DFT results

According to r2SCAN+D3(BJ), a sheet of Y2CI2 in R-3m (2 layers) has an E<sub>vac</sub> − E<sub>VBM</sub> of 5.3 eV. According to EAM (force field), TaW<sub>5</sub> in C2/m (remark: without LO-TO splitting) has a maximum zone-center phonon frequency (no LO-TO splitting) of 226 cm⁻¹. At the MACE-MPA-0 (machine-learned potential) level, CsBaIrH<sub>6</sub> in F-43m shows a longitudinal sound velocity v<sub>l</sub> (polycrystalline) of 3.138 km/s, a transverse elastic wave velocity in the polycrystal of 1.317 km/s and a Debye characteristic temperature from elastic data of 173.8 K. According to DFT-PBEsol, Mo<sub>3</sub>Pb in Pm-3n has an average DOS within approximately ±0.4 eV of the Fermi level of 0.637 states/eV per atom. At the DFT (r2SCAN) level, Bi<sub>3</sub>Te<sub>2</sub>Se<sub>2</sub> (110) in C2/m (8.3 Å thick film) shows an average distance from each atom to its closest neighbor of 2.829 Å, an extent of the slab's atomic coordinates along the surface normal of 6.819 Å and a shortest interatomic distance d<sub>min</sub> of 2.686 Å. At the DFT (r2SCAN) level, the (10-10) surface of Cu2Si in P-62m (15.9 Å film) shows an E<sub>vac</sub> − E<sub>F</sub> of 4.8 eV. According to DFT (r2SCAN), a neutral Cu-on-Mn antisite in Cu2MnGaSe4 in I-42m (32-atom cell, from the pure elements) (remark: doubtful: it includes the strain energy of another functional's geometry) has an E<sub>f</sub> of 1.4 eV. According to DFT-PBEsol, Sr substituting for Ca (14-fold site) in Ca2PdAu3In2 in P3m1 (1 in 8) has a substitutional energy of 0.3 eV. At the DFT-PBEsol level, ZrNiCuAl in P-6m2 shows an average DOS within approximately ±0.2 eV of the Fermi level of 0.624 states/eV per atom, a shear modulus (VRH average) of 70.06 GPa, a modulus of elasticity (Hill average) of 182.0 GPa, a second-order elastic constant C<sub>11</sub> of 257.7 GPa, a second-order elastic constant C<sub>12</sub> of 105.2 GPa and a second-order elastic constant C<sub>13</sub> of 94.43 GPa. According to DFT (r2SCAN), the neutral H<sub>i</sub> defect in Ta<sub>3</sub>Mo<sub>5</sub> in Im-3m (32-site supercell) has an average DOS within approximately ±0.4 eV of the Fermi level of 0.527 states/eV per atom. At the r2SCAN+rVV10 level, CaCuAs (11-20) in P-6m2 (4.1 Å thick film) shows an E<sub>vac</sub> − E<sub>VBM</sub> of 3.4 eV. According to DFT (r2SCAN), the Ru<sub>Co</sub> defect in CoPdGe<sub>4</sub> in R-3m (1/4 substitution) has a lattice parameter a of 4.088 Å, a c-axis lattice parameter of 20.60 Å, a ⟨d⟩ from the doped site to its 8 NNs of 2.526 Å and a volume change per atom of 1.567 %. At the DFT (r2SCAN) level, the neutral Te<sub>Ti</sub> defect in ZrTiSe<sub>3</sub>Te in P3m1 (54 atoms per supercell, pure elements as reference) (remark: doubtful: it includes the strain energy of another functional's geometry) shows an E<sub>f</sub> of 3.9 eV. At the optPBE-vdW level, the neutral F<sub>i</sub> defect in In<sub>3</sub>AlP<sub>3</sub>As in Cm (32 atoms per supercell, pure elements as reference) (remark: doubtful: it includes the strain energy of another functional's geometry) shows an E<sub>f</sub> of -2.5 eV. At the DFT-PBEsol level, a neutral Zn-on-In antisite (2-fold site) in Rh2ZnIn5 in P42/m (32-atom cell, from the pure elements) shows an E<sub>f</sub> of 0.1 eV. At the BEEF-vdW level, a neutral Zr vacancy in Zr2Cu2Zn in P4/mbm (30-atom cell, from the pure elements) (remark: doubtful: it includes the strain energy of another functional's geometry) shows an E<sub>f</sub> of 2.0 eV. At the MACE-MPA-0 (machine-learned potential) level, Cu<sub>3</sub>Se<sub>2</sub>Cl<sub>2</sub> in I2<sub>1</sub>3 shows a mean atomic volume of 23 A^3/atom. At the MN15 level, a neutral Se interstitial in LiHSe in Cc (72-atom cell) shows a theoretical widest gap in the density of states around E<sub>F</sub> of 4.960 eV and a theoretical energy gap between occupied and unoccupied states of 4.960 eV. According to HSEsol, CdInSbSe (11-20) in R3m (6.7 Å thick film) has a theoretical E<sub>gap</sub> of 1.6 eV. At the PBEsol+SOC level, plutonium dodecaboride (001) in Fm-3m (3.7 Å thick film) shows an E<sub>surf</sub> of 4.0 J m-2. According to DFT (r2SCAN), Y<sub>2</sub>Cu<sub>2</sub>Ga (100) in Immm (4.1 Å thick film) has an average distance from each atom to its closest neighbor of 2.589 Å, an extent of the slab's atomic coordinates along the surface normal of 2.172 Å and a shortest interatomic distance d<sub>min</sub> of 2.345 Å. At the DFT-PBEsol level, Cr<sub>2</sub>Fe (010) in Fmmm (9.7 Å thick film) shows a magnetic moment per atom of 0.6 μ_B/atom. According to hybrid DFT (HSE06), orthorhombic perovskite calcium hafnium sulfide (100) (13.9 Å thick film) has an electron affinity of 4.0 eV. According to hybrid DFT (HSE06), Ca<sub>2</sub>HgSn (110) in Fm-3m (10.7 Å thick film) has an electron affinity of 3.1 eV.